crystal & space group & system & method & result \\
\hline
Mo4S3Se2Te3 & No. 156 & - & LDA & computed HOMO-LUMO energy gap ΔEHL 0.107 eV \\
CdMgO6Sn2 & No. 146 & vanadium substitutional on Sn (site 1 of 2), 1/8 substitution & HSEsol & computed HOMO-LUMO energy gap ΔEHL 2.389 eV; net spin magnetic moment per cell 1 μ_B; largest on-site spin moment 0.788 μ_B \\
LiN3Na2O6 & No. 8 & neutral missing N atom (2-fold site), 24-atom simulation cell & HSE06@PBE & computed HOMO-LUMO energy gap ΔEHL 2.659 eV; net spin magnetic moment per cell 1 μ_B; largest on-site spin moment 0.309 μ_B \\
ordered Ge0.75Si0.25 & No. 8 & neutral missing Si atom (site 3 of 3), 36-atom simulation cell & PBE & computed HOMO-LUMO energy gap ΔEHL 0.000 eV \\
BiSb3Te6 & Cm & - & LDA & computed HOMO-LUMO energy gap ΔEHL 0.061 eV \\
ordered Ge0.4Si0.6 & No. 8 & neutral missing Si atom (site 1 of 6), 30-atom simulation cell & PBE & computed HOMO-LUMO energy gap ΔEHL 0.000 eV \\
GeHfO8TiZr & No. 6 & N substitutional on O (next to 1 Hf and 2 Ti), 12.5% N doping & HSE06 & computed HOMO-LUMO energy gap ΔEHL 2.219 eV; net spin magnetic moment per cell 1 μ_B; largest on-site spin moment 0.573 μ_B \\
CdHgSSe & No. 156 & Te substitutional on Se, 1/9 substitution & PBE & computed HOMO-LUMO energy gap ΔEHL 0.043 eV \\
HgSeTeZn & No. 25 & As substitutional on Te, 1/8 substitution & LDA & computed HOMO-LUMO energy gap ΔEHL 0.000 eV \\
ordered WSe1.25Te0.75 & No. 156 & I substitutional on Se (site 3 of 5), 20% I doping & HSE06 & computed HOMO-LUMO energy gap ΔEHL 0.000 eV \\
TaNb5As3P3 & C2 & S substituting for P (next to 6 Nb), 1 in 9 & r2SCAN+rVV10 & computed HOMO-LUMO energy gap ΔEHL 0.000 eV \\
SiGe & Amm2 & under -1.2% of biaxial strain in the (100) plane ({110} on the underlying cubic axes) & GFN1-xTB (tight binding) & computed HOMO-LUMO energy gap ΔEHL 0.000 eV \\